DFT results

According to PBEsol, TaIrSi2 [Pmc21] has a density of 12.41 g/cm³, a mean distance to the nearest neighbour of 2.413 Å, a lattice constant a of 4.012 Å, a lattice constant b of 4.641 Å, a lattice constant c of 6.170 Å and a mean distance from the Ta site to its 7 nearest neighbours of 2.597 Å. At the PBEsol level, AlGa5N6 [Cm] shows a density of 5.674 g/cm³, a mean distance to the nearest neighbour of 1.927 Å, a lattice constant a of 11.68 Å, a lattice constant b of 3.170 Å, a lattice constant c of 7.529 Å and a β of the conventional cell of 105.2 °. According to PBE, Ge2MgO5 [Cmcm] has a density of 4.691 g/cm³, a mean distance to the nearest neighbour of 1.886 Å, a lattice constant a of 3.661 Å, a lattice constant b of 9.817 Å, a lattice constant c of 9.832 Å and a mean distance from the Ge site to its 6 nearest neighbours of 1.948 Å. According to rev-vdW-DF2, MgO2Pb [P4mm] has a density of 6.190 g/cm³, a mean distance to the nearest neighbour of 2.144 Å, a lattice constant a of 3.985 Å, a lattice constant c of 13.36 Å and a mean distance from the Pb site to its 4 nearest neighbours of 2.330 Å. According to PBE, CGeSn2 [Pmm2] has a density of 5.903 g/cm³, a mean distance to the nearest neighbour of 2.258 Å, a lattice constant a of 3.246 Å, a lattice constant b of 4.313 Å, a lattice constant c of 6.472 Å and a mean distance from the Sn site to its first shell of neighbours of 2.751 Å. At the PBEsol level, ordered Ca0.5Sr0.5NbO3 [P4/mmm] shows a density of 5.315 g/cm³, a mean distance to the nearest neighbour of 2.159 Å, a lattice constant a of 4.000 Å, a lattice constant c of 7.998 Å and a mean distance from the Nb site to its 6 nearest neighbours of 2.000 Å. According to PBEsol, NbO6Sr2Ti [P4/mmm] has a density of 5.502 g/cm³, a mean distance to the nearest neighbour of 2.124 Å, a lattice constant a of 3.963 Å, a lattice constant c of 7.916 Å and a mean distance from the Nb site to its 6 nearest neighbours of 1.985 Å. At the PBEsol level, Ge6S3Se2Te [P2/m] shows a density of 5.372 g/cm³, a mean distance to the nearest neighbour of 2.734 Å, a lattice constant a of 6.759 Å, a lattice constant b of 3.906 Å, a lattice constant c of 9.573 Å and a β of the conventional cell of 90.11 °. At the PBE+D3(BJ) level, ordered AlSe0.5S0.5 [P-6m2] shows a density of 2.993 g/cm³, a mean distance to the nearest neighbour of 2.382 Å, a lattice constant a of 3.636 Å and a mean distance from the Al site to its 4 nearest neighbours of 2.428 Å. At the PBEsol level, HfAlC2 [P4/mmm] shows a density of 8.445 g/cm³, a mean distance to the nearest neighbour of 2.220 Å, a lattice constant a of 3.188 Å, a lattice constant c of 4.440 Å and a mean distance from the Al site to its 6 nearest neighbours of 2.243 Å. According to PBE, Ba2NbO6Zr [P4/mmm] has a density of 6.295 g/cm³, a mean distance to the nearest neighbour of 2.242 Å, a lattice constant a of 5.914 Å, a lattice constant c of 4.185 Å and a mean distance from the Nb site to its 6 nearest neighbours of 2.062 Å. At the PBE level, zinc-blende InSb [F-43m] (-0.5% uniaxial strain along [001]) shows a density of 5.385 g/cm³, a mean distance to the nearest neighbour of 2.872 Å, a shortest distance from In to its first shell of neighbours of 2.872 Å, a longest distance from In to its first shell of neighbours of 2.872 Å and a mean transverse strain of 0.181 %. As measured, unstrained InSb (zincblende, F-43m) has a density of 5780 kg/m³ (298 K). At the PBE level, ceria (CeO2) [Fm-3m] (+2% uniaxial strain along [110]) shows a density of 6.940 g/cm³, a mean distance to the nearest neighbour of 2.351 Å, a shortest distance from O to its first shell of neighbours of 2.351 Å, a longest distance from O to its first shell of neighbours of 2.397 Å and a mean transverse strain of -0.669 %. As measured, unstrained CeO2 (cubic, Fm-3m) has a density of 7.28 g/cm³ (theoretical density). According to r2SCAN, CNbSiZr [R3m] has a density of 6.162 g/cm³, a mean distance to the nearest neighbour of 2.360 Å and a lattice constant a of 3.280 Å. According to PBE, Co3N4 [Fd-3m] has a density of 6.278 g/cm³, a mean distance to the nearest neighbour of 1.833 Å, a lattice constant a of 7.898 Å and a mean distance from the N site to its 4 nearest neighbours of 1.894 Å. According to LDA, ordered Ga0.8Al0.2P0.4Sb0.6 [R3m] has a density of 4.944 g/cm³, a mean distance to the nearest neighbour of 2.458 Å, a lattice constant a of 4.111 Å, a lattice constant c of 50.47 Å and a mean distance from the Sb site to its 4 nearest neighbours of 2.581 Å.